First-principles data

| Compound | Space group | System | Method | Calculated width of the largest electronic gap close to E_F [eV] | Calculated energy gap between occupied and unoccupied states [eV] |
|---|---|---|---|---|---|
| K4H3Cl | Cmmm, No. 65 | neutral H vacancy (site 1 of 2), supercell size: 48 atoms | PBEsol | 2.106 | 0.830 |